Relaxed structures from a DFT study of these cases:
- a 2-atom Rh cluster on θ-TaN(0001), with a full layer of NH in the places of the next N
- a single Rh adatom on θ-TaN(0001), with a full layer of NH in the places of the next N
- a 3-atom Rh cluster on θ-TaN(0001), with a full layer of NH in the places of the next N
- a 4-atom Rh cluster on θ-TaN(0001), with a full layer of NH in the places of the next N
- a 5-atom Rh cluster on θ-TaN(0001), with a full layer of NH in the places of the next N
- a 6-atom Rh cluster on θ-TaN(0001), with a full layer of NH in the places of the next N

They can include metastable forms and reference structures, such as a clean host or a free molecule. Learned potentials proposed many of the starting structures, and made any amorphous part.

A slab (H12N48Rh2Ta48), relaxed in PBEsol with the first 36 atoms held:
110
Lattice="10.1499 0 0 -5.0749 8.79 0 0 0 29.4" pbc="T T F"
Ta 0 0 2
Ta 5.075 0 2
Ta 2.537 1.465 2
Ta 7.612 1.465 2
Ta 0 2.93 2
Ta 5.075 2.93 2
Ta -2.538 4.395 2
Ta 2.537 4.395 2
Ta 0 5.86 2
Ta 5.075 5.86 2
Ta -2.538 7.325 2
Ta 2.537 7.325 2
N 3.383 0 3.44
N 8.458 0 3.44
N 0.846 1.465 3.44
N 5.921 1.465 3.44
N -1.692 2.93 3.44
N 3.383 2.93 3.44
N 0.846 4.395 3.44
N 5.921 4.395 3.44
N -1.692 5.86 3.44
N 3.383 5.86 3.44
N -4.229 7.325 3.44
N 0.846 7.325 3.44
Ta 0 0 4.88
Ta 5.075 0 4.88
Ta 2.537 1.465 4.88
Ta 7.612 1.465 4.88
Ta 0 2.93 4.88
Ta 5.075 2.93 4.88
Ta -2.538 4.395 4.88
Ta 2.537 4.395 4.88
Ta 0 5.86 4.88
Ta 5.075 5.86 4.88
Ta -2.538 7.325 4.88
Ta 2.537 7.325 4.88
N 3.378 0.001 6.316
N 0.846 1.465 6.324
N 5.922 1.465 6.302
N -1.683 2.931 6.312
N 3.378 2.929 6.316
N 0.845 4.389 6.318
N 5.919 4.399 6.302
N -1.693 5.866 6.309
N 3.382 5.854 6.309
N -4.23 7.331 6.318
N 0.844 7.321 6.302
N 3.392 8.789 6.312
Ta 7.617 1.465 7.744
Ta 5.074 2.933 7.737
Ta -2.538 4.399 7.743
Ta 2.537 7.321 7.743
Ta -0.001 8.787 7.737
Ta 0.003 0.006 7.789
Ta 2.533 1.465 7.777
Ta 0.003 2.924 7.789
Ta 2.529 4.387 7.766
Ta -0.004 5.852 7.75
Ta 5.071 5.868 7.751
Ta -2.546 7.333 7.766
N 5.936 1.465 9.128
N 5.915 4.402 9.131
N 0.84 7.319 9.131
N 3.394 2.933 9.159
N 8.452 2.933 9.155
N 0.832 4.375 9.187
N 3.378 5.845 9.151
N -1.697 5.875 9.151
N 5.906 7.345 9.187
N -1.681 8.787 9.159
N 3.377 8.787 9.155
N 0.848 1.465 9.257
Ta 5.117 0.001 10.569
Ta 2.706 1.465 10.641
Ta 7.594 1.465 10.584
Ta 5.117 2.929 10.569
Ta 7.596 4.42 10.579
Ta -0.027 5.86 10.589
Ta 5.048 5.861 10.589
Ta 2.521 7.3 10.58
Ta 10.059 0.011 10.72
Ta -0.091 2.918 10.72
Ta 2.552 4.401 10.653
Ta -2.523 7.319 10.653
N 5.933 1.465 11.82
N 8.339 2.983 11.835
N 5.917 4.401 11.816
N -1.695 5.855 11.846
N 3.38 5.865 11.846
N 0.842 7.319 11.816
N 3.265 8.737 11.835
N 0.855 4.536 11.945
N 5.93 7.184 11.945
N 3.52 3.031 11.952
N -1.556 8.69 11.952
Rh 1.612 0.235 12.601
N 0.092 1.467 12.595
Rh 1.613 2.697 12.602
H 5.944 1.465 12.841
H 4.108 3.125 12.785
H 5.96 4.388 12.837
H 0.884 7.332 12.838
H -0.969 8.599 12.786
H 8.294 3.025 12.853
H 0.753 4.997 12.856
H -1.69 5.849 12.867
H 3.384 5.871 12.867
H 5.827 6.725 12.857
H 3.22 8.696 12.853
H -0.709 1.467 13.236

A slab (H12N48Rh2Ta48, net moment 0.8 μB), relaxed in PBEsol with the first 36 atoms held:
110
Lattice="10.1499 0 0 -5.0749 8.79 0 0 0 29.4" pbc="T T F"
Ta 0 0 2
Ta 5.075 0 2
Ta 2.537 1.465 2
Ta 7.612 1.465 2
Ta 0 2.93 2
Ta 5.075 2.93 2
Ta -2.538 4.395 2
Ta 2.537 4.395 2
Ta 0 5.86 2
Ta 5.075 5.86 2
Ta -2.538 7.325 2
Ta 2.537 7.325 2
N 3.383 0 3.44
N 8.458 0 3.44
N 0.846 1.465 3.44
N 5.921 1.465 3.44
N -1.692 2.93 3.44
N 3.383 2.93 3.44
N 0.846 4.395 3.44
N 5.921 4.395 3.44
N -1.692 5.86 3.44
N 3.383 5.86 3.44
N -4.229 7.325 3.44
N 0.846 7.325 3.44
Ta 0 0 4.88
Ta 5.075 0 4.88
Ta 2.537 1.465 4.88
Ta 7.612 1.465 4.88
Ta 0 2.93 4.88
Ta 5.075 2.93 4.88
Ta -2.538 4.395 4.88
Ta 2.537 4.395 4.88
Ta 0 5.86 4.88
Ta 5.075 5.86 4.88
Ta -2.538 7.325 4.88
Ta 2.537 7.325 4.88
N 3.383 0 6.31
N 0.846 1.465 6.31
N 5.921 1.465 6.31
N -1.691 2.931 6.31
N 3.383 2.931 6.309
N 0.845 4.396 6.31
N 5.921 4.394 6.311
N -1.693 5.859 6.308
N 3.382 5.86 6.311
N 0.846 7.326 6.311
N 5.92 7.324 6.307
N 3.383 8.789 6.308
Ta 5.072 0.003 7.759
Ta 2.539 1.469 7.754
Ta 7.612 1.463 7.757
Ta 0.003 2.93 7.759
Ta 5.073 2.93 7.758
Ta 2.538 4.394 7.758
Ta 7.614 4.39 7.758
Ta -0.002 5.859 7.757
Ta 5.072 5.856 7.757
Ta -2.539 7.323 7.755
Ta 2.532 7.324 7.758
Ta 5.074 8.788 7.755
N 3.385 0.001 9.153
N 8.45 0.001 9.158
N 0.845 1.467 9.153
N 5.921 1.471 9.165
N -1.681 2.92 9.162
N 3.389 2.941 9.156
N 0.851 4.398 9.165
N 5.919 4.38 9.165
N -1.687 5.853 9.158
N 3.37 5.851 9.165
N 0.831 7.33 9.162
N 5.917 7.319 9.15
Ta 5.061 0.001 10.627
Ta 2.53 1.453 10.601
Ta 7.627 1.467 10.61
Ta 0.007 2.919 10.627
Ta 5.098 2.927 10.637
Ta -2.528 4.381 10.62
Ta 2.523 4.414 10.637
Ta -0.006 5.873 10.609
Ta 5.072 5.855 10.61
Ta -2.541 7.318 10.607
Ta 2.52 7.327 10.621
Ta 5.07 8.784 10.607
N 0.831 1.422 11.833
N 5.95 4.446 11.838
N -1.696 5.859 11.847
N 3.413 5.911 11.838
N 5.918 7.321 11.835
N -1.723 8.756 11.833
N 3.384 8.786 11.847
N 5.888 1.455 11.945
N -1.69 2.928 11.856
N 3.345 2.866 11.908
N 0.852 4.362 11.944
N 0.842 7.325 11.857
H 6.652 1.348 12.643
H 0.377 4.969 12.643
H 3.348 0.058 12.854
H 0.913 1.466 12.854
H -1.656 2.954 12.877
H 5.871 4.39 12.862
H 3.405 5.811 12.862
H -1.763 5.903 12.865
H 5.91 7.307 12.855
H 0.848 7.368 12.877
H 3.456 8.75 12.865
Rh 4.523 2.339 13.317
Rh 2.301 3.624 13.317
H 3.458 3.063 14.514

A slab (H12N48Rh2Ta48), relaxed in PBEsol with the first 36 atoms held:
110
Lattice="10.1499 0 0 -5.0749 8.79 0 0 0 29.4" pbc="T T F"
Ta 0 0 2
Ta 5.075 0 2
Ta 2.537 1.465 2
Ta 7.612 1.465 2
Ta 0 2.93 2
Ta 5.075 2.93 2
Ta -2.538 4.395 2
Ta 2.537 4.395 2
Ta 0 5.86 2
Ta 5.075 5.86 2
Ta -2.538 7.325 2
Ta 2.537 7.325 2
N 3.383 0 3.44
N 8.458 0 3.44
N 0.846 1.465 3.44
N 5.921 1.465 3.44
N -1.692 2.93 3.44
N 3.383 2.93 3.44
N 0.846 4.395 3.44
N 5.921 4.395 3.44
N -1.692 5.86 3.44
N 3.383 5.86 3.44
N -4.229 7.325 3.44
N 0.846 7.325 3.44
Ta 0 0 4.88
Ta 5.075 0 4.88
Ta 2.537 1.465 4.88
Ta 7.612 1.465 4.88
Ta 0 2.93 4.88
Ta 5.075 2.93 4.88
Ta -2.538 4.395 4.88
Ta 2.537 4.395 4.88
Ta 0 5.86 4.88
Ta 5.075 5.86 4.88
Ta -2.538 7.325 4.88
Ta 2.537 7.325 4.88
N 3.38 0.008 6.312
N 8.464 0.002 6.318
N 0.845 1.465 6.324
N 5.927 1.467 6.309
N -1.688 2.926 6.316
N 3.378 2.927 6.317
N 0.847 4.39 6.316
N 5.918 4.392 6.302
N -1.692 5.861 6.302
N 3.378 5.856 6.309
N 0.85 7.325 6.302
N 5.915 7.333 6.312
Ta 5.079 0.001 7.743
Ta 5.07 2.924 7.75
Ta 7.61 4.394 7.737
Ta 0.002 5.862 7.738
Ta 5.071 5.858 7.743
Ta -2.54 7.329 7.744
Ta 0.003 0.006 7.791
Ta 2.53 1.464 7.787
Ta 7.623 1.462 7.767
Ta 0.002 2.926 7.777
Ta 2.534 4.385 7.765
Ta 2.546 7.326 7.751
N 5.917 4.388 9.13
N 3.372 5.849 9.15
N -1.7 5.874 9.128
N 0.853 7.324 9.131
N 8.481 -0.001 9.187
N 5.935 1.468 9.152
N 3.374 2.906 9.187
N 8.45 2.938 9.16
N 0.841 4.406 9.159
N 5.921 7.32 9.157
N -1.685 8.787 9.153
N 0.846 1.468 9.257
Ta 5.086 2.908 10.588
Ta -0.085 3.078 10.642
Ta -2.56 4.434 10.567
Ta 5.06 5.834 10.579
Ta -0.021 5.895 10.57
Ta -2.527 7.309 10.584
Ta 2.552 7.302 10.589
Ta 0.028 8.788 10.581
Ta 2.577 1.386 10.711
Ta 7.598 1.474 10.654
Ta 2.534 4.411 10.651
Ta -5.011 8.718 10.73
N 5.917 1.461 11.846
N 5.916 4.389 11.815
N -1.698 5.871 11.819
N 3.388 5.859 11.846
N 5.936 7.188 11.835
N 0.852 7.323 11.817
N -1.591 8.718 11.834
N 3.495 3.008 11.943
N 8.299 3.004 11.949
N 3.249 8.725 11.949
N 0.871 4.56 11.955
N 1.188 0.793 12.594
Rh -0.629 1.515 12.608
Rh 1.517 2.723 12.591
H 7.924 3.473 12.78
H 5.905 4.435 12.836
H 0.663 5.11 12.793
H -1.706 5.878 12.84
H 0.819 7.353 12.838
H 5.915 1.463 12.867
H 3.941 3.144 12.856
H 3.394 5.868 12.866
H 5.932 7.125 12.853
H 2.889 8.406 12.856
H -1.534 8.71 12.853
H 1.595 0.105 13.236

A slab (H12N48Rh2Ta48), relaxed in PBEsol with the first 36 atoms held:
110
Lattice="10.1499 0 0 -5.0749 8.79 0 0 0 29.4" pbc="T T F"
Ta 0 0 2
Ta 5.075 0 2
Ta 2.537 1.465 2
Ta 7.612 1.465 2
Ta 0 2.93 2
Ta 5.075 2.93 2
Ta -2.538 4.395 2
Ta 2.537 4.395 2
Ta 0 5.86 2
Ta 5.075 5.86 2
Ta -2.538 7.325 2
Ta 2.537 7.325 2
N 3.383 0 3.44
N 8.458 0 3.44
N 0.846 1.465 3.44
N 5.921 1.465 3.44
N -1.692 2.93 3.44
N 3.383 2.93 3.44
N 0.846 4.395 3.44
N 5.921 4.395 3.44
N -1.692 5.86 3.44
N 3.383 5.86 3.44
N -4.229 7.325 3.44
N 0.846 7.325 3.44
Ta 0 0 4.88
Ta 5.075 0 4.88
Ta 2.537 1.465 4.88
Ta 7.612 1.465 4.88
Ta 0 2.93 4.88
Ta 5.075 2.93 4.88
Ta -2.538 4.395 4.88
Ta 2.537 4.395 4.88
Ta 0 5.86 4.88
Ta 5.075 5.86 4.88
Ta -2.538 7.325 4.88
Ta 2.537 7.325 4.88
N 3.38 0.004 6.312
N 0.847 1.465 6.316
N 5.922 1.466 6.309
N -1.69 2.928 6.309
N 3.382 2.928 6.317
N 0.848 4.393 6.312
N 5.918 4.394 6.306
N -1.692 5.862 6.307
N 3.381 5.856 6.311
N 0.847 7.325 6.305
N 5.918 7.327 6.31
N 3.386 8.789 6.313
Ta 7.61 4.394 7.746
Ta 0 5.86 7.747
Ta 0.001 0.004 7.769
Ta 5.077 0.002 7.751
Ta 2.532 1.467 7.774
Ta 7.617 1.463 7.759
Ta 0.002 2.928 7.763
Ta 5.074 2.927 7.756
Ta 2.537 4.389 7.765
Ta 5.071 5.86 7.753
Ta -2.542 7.329 7.753
Ta 2.539 7.323 7.756
N 5.928 4.386 9.148
N -1.707 5.87 9.143
N 0.845 7.328 9.145
N 3.382 0.002 9.163
N 8.468 0.002 9.166
N 0.845 1.478 9.199
N 5.938 1.473 9.159
N 3.389 2.919 9.171
N 8.456 2.932 9.154
N 0.842 4.396 9.171
N 3.372 5.847 9.164
N 5.914 7.325 9.165
Ta 5.092 0.004 10.596
Ta 7.635 1.466 10.631
Ta 5.102 2.919 10.612
Ta -0.053 3.009 10.611
Ta -2.538 4.421 10.594
Ta 5.062 5.836 10.596
Ta -0.029 5.889 10.584
Ta -2.536 7.319 10.611
Ta 2.539 7.316 10.614
Ta 2.58 1.442 10.664
Ta 2.548 4.384 10.651
Ta -5.071 8.787 10.662
N 5.924 1.46 11.847
N 5.918 4.385 11.848
N -1.693 5.873 11.84
N 5.925 7.221 11.828
N 0.844 7.332 11.828
N 3.378 8.731 11.845
N -1.624 8.757 11.849
N 0.866 4.566 11.895
N 3.39 5.86 11.853
N 3.38 2.923 11.961
N 8.444 2.911 11.952
N 1.026 0.887 12.216
H 7.884 3.605 12.531
Rh 1.357 2.706 12.749
H 0.705 4.971 12.828
H 5.875 7.182 12.848
H 0.851 7.351 12.849
H 8.553 0.026 12.869
H 1.446 0.223 12.875
H 5.942 1.428 12.867
H 3.862 2.932 12.867
H 5.891 4.454 12.868
H -1.685 5.875 12.863
H 3.382 5.88 12.873
H -1.566 8.756 12.868
Rh -0.814 2.296 13.604

A slab (H12N48Rh2Ta48, net moment 3.9 μB), relaxed in r2SCAN+rVV10 with the first 36 atoms held:
110
Lattice="10.1499 0 0 -5.0749 8.79 0 0 0 29.4" pbc="T T F"
Ta 0 0 2
Ta 5.075 0 2
Ta 2.537 1.465 2
Ta 7.612 1.465 2
Ta 0 2.93 2
Ta 5.075 2.93 2
Ta -2.538 4.395 2
Ta 2.537 4.395 2
Ta 0 5.86 2
Ta 5.075 5.86 2
Ta -2.538 7.325 2
Ta 2.537 7.325 2
N 3.383 0 3.44
N 8.458 0 3.44
N 0.846 1.465 3.44
N 5.921 1.465 3.44
N -1.692 2.93 3.44
N 3.383 2.93 3.44
N 0.846 4.395 3.44
N 5.921 4.395 3.44
N -1.692 5.86 3.44
N 3.383 5.86 3.44
N -4.229 7.325 3.44
N 0.846 7.325 3.44
Ta 0 0 4.88
Ta 5.075 0 4.88
Ta 2.537 1.465 4.88
Ta 7.612 1.465 4.88
Ta 0 2.93 4.88
Ta 5.075 2.93 4.88
Ta -2.538 4.395 4.88
Ta 2.537 4.395 4.88
Ta 0 5.86 4.88
Ta 5.075 5.86 4.88
Ta -2.538 7.325 4.88
Ta 2.537 7.325 4.88
N 3.379 0.008 6.318
N 8.464 0.003 6.325
N 0.845 1.466 6.332
N 5.926 1.467 6.315
N -1.688 2.926 6.322
N 3.377 2.927 6.324
N 0.847 4.389 6.323
N 5.918 4.392 6.307
N -1.692 5.861 6.308
N 3.379 5.856 6.314
N -4.234 7.333 6.318
N 0.85 7.326 6.307
Ta 7.611 4.394 7.748
Ta 0.002 5.861 7.748
Ta 0.003 0.006 7.804
Ta 5.078 0.002 7.754
Ta 2.53 1.465 7.802
Ta 7.623 1.462 7.779
Ta 0.002 2.926 7.79
Ta 5.069 2.924 7.761
Ta 2.534 4.385 7.778
Ta 5.071 5.858 7.753
Ta -2.54 7.33 7.755
Ta 2.546 7.327 7.761
N 5.916 4.386 9.144
N -1.699 5.873 9.142
N 0.856 7.325 9.144
N 8.482 0.002 9.208
N 5.935 1.468 9.166
N 3.371 2.908 9.209
N 8.454 2.934 9.182
N 0.843 4.402 9.18
N 3.374 5.849 9.164
N 5.922 7.32 9.171
N -1.687 8.787 9.169
N 0.844 1.47 9.288
Ta 5.083 2.905 10.609
Ta 7.586 4.435 10.587
Ta 5.062 5.834 10.6
Ta -0.019 5.901 10.589
Ta -2.524 7.303 10.609
Ta 2.556 7.302 10.609
Ta 0.028 8.788 10.602
Ta 7.587 1.474 10.677
Ta -0.092 3.092 10.675
Ta 2.541 4.421 10.676
Ta 2.581 1.368 10.75
Ta -5.005 8.705 10.758
N 5.916 4.388 11.836
N -1.694 5.866 11.844
N 0.855 7.325 11.837
N 5.912 1.46 11.872
N 3.391 5.864 11.872
N 5.939 7.181 11.862
N -1.581 8.707 11.863
N 3.504 3.024 11.974
N 8.286 3.001 11.977
N 0.877 4.575 11.982
N 3.236 8.726 11.975
N 1.209 0.788 12.643
Rh -0.614 1.513 12.617
Rh 1.519 2.728 12.61
H 7.932 3.448 12.816
H 5.91 4.43 12.848
H 0.667 5.092 12.828
H 0.825 7.349 12.849
H 5.906 1.464 12.884
H 3.94 3.172 12.879
H -1.698 5.864 12.857
H 3.394 5.878 12.883
H 5.93 7.117 12.871
H 2.879 8.423 12.877
H -1.519 8.692 12.871
H 1.601 0.113 13.291

A slab (H12N48Rh2Ta48, net moment 0.5 μB), relaxed in RPBE with the first 36 atoms held:
110
Lattice="10.1499 0 0 -5.0749 8.79 0 0 0 29.4" pbc="T T F"
Ta 0 0 2
Ta 5.075 0 2
Ta 2.537 1.465 2
Ta 7.612 1.465 2
Ta 0 2.93 2
Ta 5.075 2.93 2
Ta -2.538 4.395 2
Ta 2.537 4.395 2
Ta 0 5.86 2
Ta 5.075 5.86 2
Ta -2.538 7.325 2
Ta 2.537 7.325 2
N 3.383 0 3.44
N 8.458 0 3.44
N 0.846 1.465 3.44
N 5.921 1.465 3.44
N -1.692 2.93 3.44
N 3.383 2.93 3.44
N 0.846 4.395 3.44
N 5.921 4.395 3.44
N -1.692 5.86 3.44
N 3.383 5.86 3.44
N -4.229 7.325 3.44
N 0.846 7.325 3.44
Ta 0 0 4.88
Ta 5.075 0 4.88
Ta 2.537 1.465 4.88
Ta 7.612 1.465 4.88
Ta 0 2.93 4.88
Ta 5.075 2.93 4.88
Ta -2.538 4.395 4.88
Ta 2.537 4.395 4.88
Ta 0 5.86 4.88
Ta 5.075 5.86 4.88
Ta -2.538 7.325 4.88
Ta 2.537 7.325 4.88
N 3.381 0.004 6.339
N 8.46 0 6.339
N 0.847 1.465 6.342
N 5.922 1.466 6.336
N -1.69 2.929 6.337
N 3.382 2.928 6.343
N 0.847 4.393 6.338
N 5.919 4.394 6.334
N -1.692 5.861 6.334
N 3.381 5.857 6.337
N 0.846 7.326 6.333
N 5.918 7.327 6.337
Ta 0 0.003 7.823
Ta 5.075 0.003 7.808
Ta 2.532 1.467 7.83
Ta 7.616 1.463 7.816
Ta 0.003 2.928 7.818
Ta 5.074 2.928 7.812
Ta 2.538 4.39 7.818
Ta 7.612 4.394 7.803
Ta 0.001 5.86 7.802
Ta 5.072 5.86 7.809
Ta -2.542 7.329 7.808
Ta 2.539 7.324 7.811
N 3.378 0.004 9.247
N 8.466 0.004 9.249
N 5.935 1.473 9.241
N -1.687 2.931 9.236
N 5.929 4.387 9.231
N 3.372 5.849 9.245
N -1.704 5.867 9.227
N 0.844 7.327 9.228
N 5.916 7.326 9.245
N 0.84 1.475 9.271
N 3.388 2.923 9.253
N 0.845 4.394 9.252
Ta 5.087 0.007 10.708
Ta 7.633 1.472 10.747
Ta 5.097 2.924 10.724
Ta -0.035 2.996 10.732
Ta -2.534 4.412 10.708
Ta 5.065 5.838 10.706
Ta -0.023 5.881 10.692
Ta -2.534 7.322 10.717
Ta 2.538 7.321 10.723
Ta -0.001 0.005 10.774
Ta 2.555 1.455 10.785
Ta 2.551 4.381 10.755
N 5.92 1.461 11.985
N 5.92 4.388 11.984
N 0.878 4.548 12.027
N -1.69 5.872 11.97
N 3.391 5.862 11.983
N 5.931 7.224 11.96
N 0.843 7.332 11.961
N 3.369 8.74 11.982
N -1.63 8.76 11.985
N 3.361 2.907 12.093
N 8.467 2.88 12.139
N 1.003 0.905 12.352
H 7.895 3.604 12.655
H 8.516 0.026 13.001
H 1.435 0.282 13.037
H 5.938 1.432 13.002
H 3.759 2.906 13.034
H 5.89 4.451 13
H 0.737 4.952 12.962
H -1.683 5.887 12.989
H 3.385 5.881 13
H 5.894 7.18 12.977
H 0.843 7.351 12.979
H -1.559 8.737 13
Rh 1.216 2.686 13.053
Rh -0.953 2.477 14

A slab (H12N48Rh3Ta48), relaxed in PBEsol with the first 36 atoms held:
111
Lattice="10.1499 0 0 -5.0749 8.79 0 0 0 29.4" pbc="T T F"
Ta 0 0 2
Ta 5.075 0 2
Ta 2.537 1.465 2
Ta 7.612 1.465 2
Ta 0 2.93 2
Ta 5.075 2.93 2
Ta -2.538 4.395 2
Ta 2.537 4.395 2
Ta 0 5.86 2
Ta 5.075 5.86 2
Ta -2.538 7.325 2
Ta 2.537 7.325 2
N 3.383 0 3.44
N 8.458 0 3.44
N 0.846 1.465 3.44
N 5.921 1.465 3.44
N -1.692 2.93 3.44
N 3.383 2.93 3.44
N 0.846 4.395 3.44
N 5.921 4.395 3.44
N -1.692 5.86 3.44
N 3.383 5.86 3.44
N -4.229 7.325 3.44
N 0.846 7.325 3.44
Ta 0 0 4.88
Ta 5.075 0 4.88
Ta 2.537 1.465 4.88
Ta 7.612 1.465 4.88
Ta 0 2.93 4.88
Ta 5.075 2.93 4.88
Ta -2.538 4.395 4.88
Ta 2.537 4.395 4.88
Ta 0 5.86 4.88
Ta 5.075 5.86 4.88
Ta -2.538 7.325 4.88
Ta 2.537 7.325 4.88
N 3.382 0.002 6.31
N 0.845 1.465 6.31
N 5.922 1.465 6.308
N -1.689 2.93 6.311
N 3.383 2.931 6.311
N 0.846 4.394 6.311
N 5.922 4.396 6.308
N -1.692 5.861 6.309
N 3.382 5.857 6.311
N 0.845 7.326 6.308
N 5.919 7.324 6.31
N 3.383 8.788 6.309
Ta -0.001 0.001 7.754
Ta 5.075 0.003 7.755
Ta 2.533 1.469 7.758
Ta 7.616 1.464 7.756
Ta 0.003 2.928 7.762
Ta 5.076 2.932 7.755
Ta -2.535 4.395 7.757
Ta 2.536 4.391 7.763
Ta 0.001 5.859 7.755
Ta 5.074 5.858 7.758
Ta -2.541 7.328 7.756
Ta 2.535 7.321 7.755
N 3.379 0.011 9.16
N 0.838 1.465 9.153
N 5.93 1.471 9.157
N -1.678 2.931 9.161
N 3.388 2.932 9.157
N 0.843 4.394 9.169
N 5.93 4.398 9.159
N 3.38 5.843 9.167
N -1.692 5.87 9.156
N 0.838 7.328 9.155
N 5.911 7.327 9.163
N 3.384 8.782 9.16
Ta 5.075 0.009 10.613
Ta 2.554 1.473 10.625
Ta 7.613 1.471 10.615
Ta -0.007 2.946 10.647
Ta 5.106 2.944 10.602
Ta -2.523 4.398 10.615
Ta 2.546 4.393 10.642
Ta -0.016 5.884 10.601
Ta 5.07 5.853 10.622
Ta -2.529 7.331 10.611
Ta 2.527 7.3 10.611
Ta 5.037 8.747 10.628
N 0.855 1.379 11.81
N 5.92 1.472 11.846
N 5.935 4.397 11.848
N -1.689 5.873 11.848
N 0.835 7.329 11.841
N -1.677 8.777 11.843
N 3.312 8.766 11.831
N 3.423 2.92 11.915
N 8.446 2.925 11.893
N 0.881 4.434 11.924
N 3.388 5.862 11.863
N -4.194 7.32 11.895
H 3.916 2.843 12.814
H 0.577 4.961 12.758
H 3.314 0.017 12.864
H 8.37 0.038 12.864
H 5.961 1.451 12.866
H 8.182 3.046 12.905
H 5.951 4.39 12.869
H -1.71 5.921 12.868
H 3.378 5.877 12.884
H 6.003 7.062 12.902
H 0.824 7.38 12.86
Rh 1.514 2.751 13.015
Rh 0.412 0.353 13.358
Rh -0.538 2.404 14.205
H 0.248 2.167 15.524

A slab (H12N48Rh3Ta48), relaxed in PBEsol with the first 36 atoms held:
111
Lattice="10.1499 0 0 -5.0749 8.79 0 0 0 29.4" pbc="T T F"
Ta 0 0 2
Ta 5.075 0 2
Ta 2.537 1.465 2
Ta 7.612 1.465 2
Ta 0 2.93 2
Ta 5.075 2.93 2
Ta -2.538 4.395 2
Ta 2.537 4.395 2
Ta 0 5.86 2
Ta 5.075 5.86 2
Ta -2.538 7.325 2
Ta 2.537 7.325 2
N 3.383 0 3.44
N 8.458 0 3.44
N 0.846 1.465 3.44
N 5.921 1.465 3.44
N -1.692 2.93 3.44
N 3.383 2.93 3.44
N 0.846 4.395 3.44
N 5.921 4.395 3.44
N -1.692 5.86 3.44
N 3.383 5.86 3.44
N -4.229 7.325 3.44
N 0.846 7.325 3.44
Ta 0 0 4.88
Ta 5.075 0 4.88
Ta 2.537 1.465 4.88
Ta 7.612 1.465 4.88
Ta 0 2.93 4.88
Ta 5.075 2.93 4.88
Ta -2.538 4.395 4.88
Ta 2.537 4.395 4.88
Ta 0 5.86 4.88
Ta 5.075 5.86 4.88
Ta -2.538 7.325 4.88
Ta 2.537 7.325 4.88
N 3.38 0.002 6.309
N 8.46 0.003 6.315
N 0.847 1.463 6.314
N 5.923 1.467 6.309
N 3.379 2.93 6.315
N 8.455 2.93 6.314
N 0.847 4.397 6.314
N 5.924 4.393 6.309
N -1.69 5.856 6.315
N 3.38 5.858 6.309
N -4.229 7.329 6.309
N 0.846 7.321 6.309
Ta 5.075 0 7.743
Ta 0 2.93 7.745
Ta 5.075 5.86 7.743
Ta 0.002 -0.001 7.767
Ta 2.536 1.463 7.766
Ta 7.611 1.467 7.767
Ta 5.068 2.93 7.752
Ta 2.536 4.397 7.767
Ta 7.611 4.393 7.766
Ta 0.002 5.86 7.767
Ta -2.534 7.319 7.752
Ta 2.541 7.331 7.752
N 8.468 0.017 9.18
N 0.857 1.445 9.159
N 5.92 1.478 9.154
N 3.363 2.93 9.18
N 8.435 2.93 9.159
N 0.857 4.415 9.159
N 5.92 4.382 9.154
N -1.682 5.843 9.18
N 3.372 5.867 9.154
N -4.217 7.331 9.154
N 0.858 7.319 9.154
N -1.703 8.783 9.154
Ta 0 2.929 10.52
Ta 5.075 0 10.565
Ta 5.043 2.93 10.588
Ta 5.075 5.86 10.565
Ta -2.522 7.298 10.588
Ta 2.553 7.352 10.588
Ta 2.528 1.419 10.685
Ta 7.577 1.496 10.686
Ta 2.528 4.441 10.686
Ta 7.577 4.364 10.685
Ta 0.045 5.875 10.686
Ta -5.03 8.775 10.686
N 5.848 1.437 11.825
N 5.848 4.423 11.825
N 3.444 5.909 11.825
N 5.933 7.248 11.825
N 0.858 7.402 11.825
N -1.631 8.741 11.825
N 3.431 2.929 11.969
N -1.716 5.901 11.969
N 3.359 8.749 11.969
N 1.148 0.942 12.43
N 7.854 2.93 12.43
N 1.148 4.918 12.431
Rh -0.727 1.672 12.649
Rh 1.453 2.93 12.649
Rh -0.727 4.189 12.649
H 5.824 1.371 12.845
H 5.824 4.489 12.844
H 3.513 5.897 12.845
H 5.887 7.195 12.845
H 0.813 7.456 12.845
H -1.562 8.754 12.845
H 3.911 2.929 12.876
H -1.957 6.316 12.876
H 3.12 8.334 12.877
H 1.531 0.279 13.111
H 7.088 2.93 13.11
H 1.531 5.581 13.111
